We ran PBEsol on a zinc substitutional on gallium in Ti-Ga compound Ti5Ga3 [P6_3/mcm, #193] (8.33% Zn) and found that its lattice parameter a is 7.541 Å, its unit-cell parameter c is 5.219 Å, its average distance from the dopant site to its 11 nearest neighbors is 2.761 Å and its volume change per atom is -0.160 %.